| Formula | Symmetry | Method | B_0 [GPa] |
|---|---|---|---|
| CaVO2 | R-3m, rhombohedral | r2SCAN+U | 148 |
| CdIn3AsSe4 | P1, triclinic | r2SCAN+rVV10 | 34 |